Calculated properties

With transition-state theory on optB88-vdW//r2SCAN+rVV10, we obtain for the reaction Hf(NMe2)4 → C8H23HfN4* + H* (by C-H scission; Hf(NMe2)4 = tetrakis(dimethylamido)hafnium) at a full inhibitor layer of methanesulfonic acid (bound by MeSO3H → CH3SO3* + ½ H2; 6.1 per nm²) on W (110), bare (1.48 nm² cell, gas at 10 Pa) (remark: not checked against measurements; a product has no bond to the surface, and might desorb; an inhibitor lifts off the surface, over an unknown barrier; an unconfirmed saddle; assumes that the H is carried off; includes a rearrangement of the surface; the inhibitors move aside, over an unknown barrier; with estimated vibrations) a log10 of the net turnover frequency in s⁻¹ at 150 °C, neglecting competing reactions of -8.2, a log10 of the net turnover frequency in s⁻¹ at 250 °C, neglecting competing reactions of -8.0 and a log10 of the net turnover frequency in s⁻¹ at 350 °C, neglecting competing reactions of -7.7.